LDA gives a neutral C monovacancy (next to 3 Hf and 3 Nb) in NbHf2C3 (space group #164) (24-atom supercell, elemental reference states) (remark: doubtful: it includes the strain energy of another functional's geometry) a formation energy of 1.1 eV.
PET-OMAD-S (machine-learned potential) gives a neutral P monovacancy (site 2 of 2) in In6NP2As3 (space group #1) (24-atom supercell, elemental reference states) a formation energy of 2.0 eV.
r2SCAN predicts that neutral H in an interstitial position in In2Sc2Y3N7 (space group #160) (42-atom supercell, elemental reference states) has a formation energy of 1.2 eV.
HSE06 predicts that a neutral Hg vacancy (site 4 of 4) in CdHg4As2I4 (space group P21) (44-atom cell, from the pure elements) (remark: doubtful: it includes the strain energy of another functional's geometry) has a formation energy of 2.9 eV.
r²SCAN+D3(BJ) gives a neutral Nb antisite on the Hf site (site 5 of 5) in NbHf5TiC7 (space group #8) (42-atom supercell, elemental reference states) (remark: doubtful: it includes the strain energy of another functional's geometry) a formation energy of 0.6 eV.
LDA gives a neutral Se antisite on the Ga site in GaLaSe2 (space group #5) (32-atom supercell, elemental reference states) (remark: doubtful: it includes the strain energy of another functional's geometry) a formation energy of 1.4 eV.
PBEsol gives a neutral Ti monovacancy (site 3 of 5) in NiPt4Ti5Ge5 (space group #8) (45-atom supercell, elemental reference states) (remark: doubtful) a formation energy of 4.3 eV.
PBEsol predicts that a neutral Ge-on-Ir antisite (site 2 of 3) in Ca2Ir4ZnGe3 (space group P-4m2) (30-atom cell, from the pure elements) has a formation energy of 1.8 eV.
r2SCAN gives a neutral Ni monovacancy (14-fold site) in Ni8Co4Y (space group #12) (26-atom supercell, elemental reference states) a formation energy of 1.5 eV.
HSE06 gives a neutral La-on-Al antisite in La2Rh3Al (space group R-3m) (24-atom cell, from the pure elements) (remark: doubtful: it includes the strain energy of another functional's geometry) a formation energy of 2.7 eV.
vdW-DF2 predicts that a neutral Co monovacancy in Ga3Co2Ti3 (space group #157) (24-atom supercell, elemental reference states) (remark: doubtful: it includes the strain energy of another functional's geometry) has a formation energy of 0.8 eV.
r²SCAN+rVV10 gives neutral H in an interstitial position in phosphorus (space group #38) (24-atom supercell, elemental reference states) a formation energy of 0.7 eV.